{"formula": "WO3", "sg": "P21/c, no. 14", "case": "W-site Re", "xc": "DFT-r2SCAN", "remark": "this charge state isn't settled", "distance from the Re atom to its nearest neighbour, O (charge 0) [Å]": 1.72, "displacement of the Re atom from the lattice site (charge 0) [Å]": 0.07}